Computed values

compound & system & functional & remark & anharmonic wavenumber (Morse estimate) [cm-1] \\
\hline
α-cristobalite SiO2(101) with 4.9 single silanols per nm² & band of the O-H stretch of weakly hydrogen-bonded OH bonded to Si (the lower in wavenumber of 2 such; one mode per cell) at the reacting site before the step O-H* + RuCp2 → O-Ru(C5H5)* + CpH, 1.6 nm² cell & r2SCAN+rVV10 & such values missed their lab check in r2SCAN+rVV10; rough for a hydrogen-bonded group & 3500 \\